Task: estimate the r²SCAN+U result for CaCrF₆ (space group No. 225).
Answer: electrons per atom (filled shells, Cr 3d) 3.6, band centre from the valence band top (filled shells, Cr 3d) -3.36 eV, electrons per atom (filled shells, F 2p) 5.6 and band centre from the valence band top (filled shells, F 2p) -2.96 eV

Q: What does r²SCAN give for La10Sn4N3 (space group I4/mmm)?
A: The electrons per atom (filled shells, La 5d) is 1.9, the band centre from the Fermi level (filled shells, La 5d) is -2.09 eV, the electrons per atom (filled shells, La 4f) is 0.2, the band centre from the Fermi level (filled shells, La 4f) is -1.94 eV, the electrons per atom (filled shells, Sn 5s) is 1.4 and the band centre from the Fermi level (filled shells, Sn 5s) is -7.14 eV.

Task: estimate the r²SCAN+rVV10 result for C₅H₃AgBrNO₃S (space group No. 15).
Answer: electrons per atom (filled shells, Ag 4d) 9.9, band centre from the valence band top (filled shells, Ag 4d) -1.80 eV, electrons per atom (filled shells, C 2p) 2.6, band centre from the valence band top (filled shells, C 2p) -5.70 eV, electrons per atom (filled shells, O 2p) 4.8 and band centre from the valence band top (filled shells, O 2p) -3.92 eV

Task: estimate the r²SCAN+rVV10 result for SbCl₄F (space group No. 82).
Answer: electrons per atom (filled shells, Sb 5s) 1.2, band centre from the valence band top (filled shells, Sb 5s) -10.14 eV, electrons per atom (filled shells, Sb 5p) 1.3, band centre from the valence band top (filled shells, Sb 5p) -4.04 eV, electrons per atom (filled shells, Cl 3p) 5.3 and band centre from the valence band top (filled shells, Cl 3p) -1.20 eV

Q: What does r²SCAN give for monoclinic ZrO₂ (space group No. 14)?
A: The electrons per atom (filled shells, Zr 4d) is 1.7, the band centre from the valence band top (filled shells, Zr 4d) is -3.26 eV, the electrons per atom (filled shells, O 2p) is 4.9 and the band centre from the valence band top (filled shells, O 2p) is -2.27 eV.

Q: What does r²SCAN give for K₂Na₃OsO₆ (space group No. 12)?
A: The electrons per atom (filled shells, K 3p) is 5.9, the band centre from the valence band top (filled shells, K 3p) is -13.20 eV, the electrons per atom (filled shells, Os 5d) is 4.8, the band centre from the valence band top (filled shells, Os 5d) is -6.18 eV, the electrons per atom (filled shells, O 2p) is 5.0 and the band centre from the valence band top (filled shells, O 2p) is -3.18 eV.

Q: What does r²SCAN+U+rVV10 give for Cs₂RbMn₂Br₇ (space group No. 139)?
A: The electrons per atom (filled shells, Cs 5p) is 6.0, the band centre from the valence band top (filled shells, Cs 5p) is -6.81 eV, the electrons per atom (filled shells, Rb 4p) is 6.0, the band centre from the valence band top (filled shells, Rb 4p) is -9.33 eV, the electrons per atom (filled shells, Mn 3d) is 5.2 and the band centre from the valence band top (filled shells, Mn 3d) is -2.98 eV.

Task: estimate the r²SCAN result for LiTl₂Rh₃F₁₂ (space group No. 166).
Answer: electrons per atom (filled shells, F 2p) 5.6 and band centre from the valence band top (filled shells, F 2p) -4.49 eV